Formula & System & Method & Remark & Result \\
\hline
CH3OH* → CH3O* + H* on Mo(110) already carrying 4.5 × 10¹⁴ N(CH3)2/cm² & A = 1.12 nm² & harmonic transition-state theory on optB88-vdW//rev-vdW-DF2 & the same calculation in rev-vdW-DF2 missed its lab check on clean surfaces' barriers; the layer rearranges into a higher form than its reference, and a lower one may exist & log₁₀ of the forward rate constant k_f (s⁻¹) at 200 °C 10.6; log₁₀ of the forward rate constant k_f (s⁻¹) at 300 °C 10.8; log₁₀ of the forward rate constant k_f (s⁻¹) at 400 °C 11.0; log10 of the reverse rate constant in s⁻¹ at 300 °C, per site at unit coverages -3.1 \\
HCOOH* → HCOO* + H* step on an Ru(10-15) slab with 1.2 chd per nm² already adsorbed & 1.69 nm² cell, chd: 1,3-cyclohexadiene & harmonic transition-state theory on rev-vdW-DF2 & this method missed its lab check on clean surfaces' barriers & log₁₀ of the forward rate constant k_f (s⁻¹) at 200 °C 11.9; log₁₀ of the forward rate constant k_f (s⁻¹) at 300 °C 12.2; log₁₀ of the forward rate constant k_f (s⁻¹) at 400 °C 12.5; log10 of the reverse rate constant in s⁻¹ at 300 °C, per site at unit coverages 0.3 \\
SiCl4* → SiCl3* + Cl* on the Si-terminated TaSi2(10-12) surface with 6.5 CH3/nm² preadsorbed & A = 1.53 nm² & harmonic transition-state theory on r2SCAN+rVV10//rev-vdW-DF2 & the same calculation in rev-vdW-DF2 missed its lab check on clean surfaces' barriers; the surface itself rearranges; the barrier may be too low, as DFT didn't follow the whole path; may be too fast, as any rise to the separated fragments isn't counted & log₁₀ of the forward rate constant k_f (s⁻¹) at 200 °C 3.4; log₁₀ of the forward rate constant k_f (s⁻¹) at 300 °C 5.2; log₁₀ of the forward rate constant k_f (s⁻¹) at 400 °C 6.4; log10(reaction probability per collision from the gas) at 300 °C, site blocking by the layer ignored -7.6 \\
elementary step IrF6* → IrF5* + F* on B-covered Ir(211) with 3.7 preadsorbed B atoms per nm² & A = 1.09 nm² & harmonic transition-state theory on optB88-vdW//rev-vdW-DF2 & the same calculation in rev-vdW-DF2 missed its lab check on clean surfaces' barriers; may be too fast, as any rise to the separated fragments isn't counted; further bonds break past the saddle & log₁₀ of the forward rate constant k_f (s⁻¹) at 200 °C 12.6; log₁₀ of the forward rate constant k_f (s⁻¹) at 300 °C 12.7; log₁₀ of the forward rate constant k_f (s⁻¹) at 400 °C 12.8; log10 of the fraction of gas-phase collisions with the surface that lead to reaction at 300 °C 0.0 \\
the reaction Rh(CH2CHCH2)(CO)2* → Rh(CO)2* + CH2CHCH2* on Rh(211) precovered with 7.5 NH per nm² & 1.07 nm² cell & harmonic transition-state theory on RPBE//rev-vdW-DF2 & the layer rearranges into a higher form than its reference, and a lower one may exist; may be too fast, as any rise to the separated fragments isn't counted & log₁₀ of the forward rate constant k_f (s⁻¹) at 200 °C 10.0; log₁₀ of the forward rate constant k_f (s⁻¹) at 300 °C 10.6; log₁₀ of the forward rate constant k_f (s⁻¹) at 400 °C 11.0; log10(reaction probability per collision from the gas) at 300 °C, site blocking by the layer ignored -9.5 \\
reaction CNH2* → NH2* + C* on Sc/Si-terminated ScSi(010) (axes c < a < b) & - & harmonic transition-state theory on rev-vdW-DF2 & this method missed its lab check on barriers & log₁₀ of the forward rate constant k_f (s⁻¹) at 200 °C 5.1; log₁₀ of the forward rate constant k_f (s⁻¹) at 300 °C 6.6; log₁₀ of the forward rate constant k_f (s⁻¹) at 400 °C 7.7; log10 of the reverse rate constant in s⁻¹ at 300 °C, per site at unit coverages -1.7 \\
surface reaction SiBr* + H* → HBr* + Si* on the Si-terminated Mo5Si3(110) surface & - & harmonic transition-state theory on optB88-vdW//rev-vdW-DF2 & the same calculation in rev-vdW-DF2 missed its lab check on barriers & log10(k_f/s⁻¹) at 200 °C, per site at unit coverages -6.0; log10(k_f/s⁻¹) at 300 °C, per site at unit coverages -2.6; log10(k_f/s⁻¹) at 400 °C, per site at unit coverages -0.2; log10 of the reverse rate constant in s⁻¹ at 300 °C, per site at unit coverages 11.9 \\
reaction Cu(Me-amd)* → Cu(CH3NC(CH3)NCH2)* + H* on Al-terminated θ-CuAl2(001) precovered with 21.9 Cu per nm² & 1.46 nm² cell, Me-amd: N,N'-dimethylacetamidinate & harmonic transition-state theory on RPBE//rev-vdW-DF2 & the surface itself rearranges; the layer rearranges into a lower form than its reference; an adsorbed state may be short-lived; the layer has a lower arrangement that the search missed; counts from the reactant's rearranged layer; the top may be too high, as its layer is in a higher form than the reactant's; the layer is metastable; may be too fast, as any rise to the separated fragments isn't counted & log₁₀ of the forward rate constant k_f (s⁻¹) at 200 °C -5.1; log₁₀ of the forward rate constant k_f (s⁻¹) at 300 °C -2.0; log₁₀ of the forward rate constant k_f (s⁻¹) at 400 °C 0.1 \\
the reaction Al(CH3CH(CH2)CH3)3Cl* → Al(CH3CH(CH2)CH3)2Cl* + CH3CH(CH2)CH3* on Al/Cu-terminated η2-CuAl(001) (axes b < c < a) & - & harmonic transition-state theory on RPBE//rev-vdW-DF2 & - & log₁₀ of the forward rate constant k_f (s⁻¹) at 200 °C 4.8; log₁₀ of the forward rate constant k_f (s⁻¹) at 300 °C 6.2; log₁₀ of the forward rate constant k_f (s⁻¹) at 400 °C 7.3; log10 of the reverse rate constant in s⁻¹ at 300 °C, per site at unit coverages 0.3 \\
reaction Ru(acac)3* → Ru(acac)2* + acac* on Al-terminated RuAl(100) precovered with 1.9 CH3CH(CH2)CH3 per nm² & 1.61 nm² cell, acac: acetylacetonate & harmonic transition-state theory on RPBE//rev-vdW-DF2 & a lower path may have been missed; no saddle, and the path may rise further; may be too fast, as any rise to the separated fragments isn't counted & log₁₀ of the forward rate constant k_f (s⁻¹) at 200 °C 6.8; log₁₀ of the forward rate constant k_f (s⁻¹) at 300 °C 7.9; log₁₀ of the forward rate constant k_f (s⁻¹) at 400 °C 8.8 \\
the reaction SiHCl3* → SiCl3* + H* on Si-terminated NbSi2(10-12) precovered with 9.1 Cl per nm² & 1.53 nm² cell & harmonic transition-state theory on r2SCAN+rVV10//rev-vdW-DF2 & the same calculation in rev-vdW-DF2 missed its lab check on clean surfaces' barriers; the surface itself rearranges; the layer rearranges into a lower form than its reference; an adsorbed state may be short-lived; the layer has a lower arrangement that the search missed; counts from the reactant's rearranged layer; the top may be too high, as its layer is in a higher form than the reactant's; the search may have missed a lower arrangement of the layer; may include a further rebuilding of the surface; may be too fast, as any rise to the separated fragments isn't counted & log₁₀ of the forward rate constant k_f (s⁻¹) at 200 °C -7.0; log₁₀ of the forward rate constant k_f (s⁻¹) at 300 °C -3.6; log₁₀ of the forward rate constant k_f (s⁻¹) at 400 °C -1.2 \\
TiSi2(131) surface step CH2CHCCH(ad) → CH2CHCC(ad) + H(ad) (Strukturbericht C54, Si/Ti-terminated, cell edges a < b < c) & - & harmonic transition-state theory on RPBE//rev-vdW-DF2 & - & log₁₀ of the forward rate constant k_f (s⁻¹) at 200 °C 2.7; log₁₀ of the forward rate constant k_f (s⁻¹) at 300 °C 4.6; log₁₀ of the forward rate constant k_f (s⁻¹) at 400 °C 6.0; log10 of the reverse rate constant in s⁻¹ at 300 °C, per site at unit coverages 6.5; log10 of the fraction of gas-phase collisions with the surface that lead to reaction at 300 °C 0.0 \\
chlorine transfer from cyclo[C(CH2CH3)(SiCl2)CHCHCHCH]* to the Ni/Si-terminated NiSi(010) surface (axes b < a < c), giving cyclo[C(CH2CH3)(SiCl)CHCHCHCH]* + Cl* & - & harmonic transition-state theory on r2SCAN+rVV10//rev-vdW-DF2 & the same calculation in rev-vdW-DF2 missed its lab check on barriers; the saddle has no imaginary mode on a rigid slab & log₁₀ of the forward rate constant k_f (s⁻¹) at 200 °C 8.9; log₁₀ of the forward rate constant k_f (s⁻¹) at 300 °C 9.5; log₁₀ of the forward rate constant k_f (s⁻¹) at 400 °C 10.0; log10 of the reverse rate constant in s⁻¹ at 300 °C, per site at unit coverages 6.4 \\
scission of surface-bound CHC(C)NCCHN into surface-bound CHC(C)N and CCHN on the Co/Si termination of CoSi2(110) & - & harmonic transition-state theory on RPBE//rev-vdW-DF2 & - & log₁₀ of the forward rate constant k_f (s⁻¹) at 200 °C 5.4; log₁₀ of the forward rate constant k_f (s⁻¹) at 300 °C 6.8; log₁₀ of the forward rate constant k_f (s⁻¹) at 400 °C 7.8; log10 of the reverse rate constant in s⁻¹ at 300 °C, per site at unit coverages -2.8 \\